Q: What does DFT (r2SCAN) give for ordered Ba0.75Sr0.25MgF4 [Cm] (remark: signs depend on the cell's orientation)?
A: The linear EO (Pockels) coefficient r31 is -1.80 pm/V, the linear EO (Pockels) coefficient r13 is 0.67 pm/V, the linear EO (Pockels) coefficient r23 is 0.67 pm/V, the linear EO (Pockels) coefficient r62 is 0.36 pm/V, the linear EO (Pockels) coefficient r33 is -0.36 pm/V and the linear EO (Pockels) coefficient r11 is 0.34 pm/V.

Q: What does r²SCAN + SOC give for electron carriers in monoclinic aluminium niobate [C2/m]?
A: The Seebeck coefficient at 900 K and a carrier concentration of 1e+18 cm⁻³ is -765 uV/K, the Seebeck coefficient at 900 K and a carrier concentration of 1e+19 cm⁻³ is -566 uV/K, the Seebeck coefficient at 900 K and a carrier concentration of 1e+20 cm⁻³ is -369 uV/K and the Seebeck coefficient at 900 K and a carrier concentration of 1e+21 cm⁻³ is -181 uV/K.

Q: What does DFT (r2SCAN) give for ordered In0.125Ga0.875As [F-43m] (for T = 300 K)?
A: The cutoff frequency for 50% of the phonon heat transport is 49 1/cm and the cutoff frequency for 90% of the phonon heat transport is 114 1/cm.

Task: estimate the DFT (r2SCAN) result for LiScP2O7 [P21].
Answer: peak center of the strongest Raman line 1082 1/cm, Raman peak area percent (strongest line) 8, Raman efficiency (strongest line) 16 ×10⁻⁹ per cm per sr, total Raman scattering efficiency 190 ×10⁻⁹ per cm per sr and average electronic dielectric constant 2.67